Calculated properties

HF on an amorphous SiO<sub>2</sub> surface with an Si-CH<sub>3</sub> density of 4.1 nm⁻², molecular adsorbate, areal density 0.69 nm⁻²; r2SCAN+rVV10 (remark: one small patch, and a learned potential made the glass); shortest donor-H-to-acceptor distance in F-H···O hydrogen bonds from the adsorbate: 1.67 Å; largest Δd(F-H) on adsorption: 0.023 Å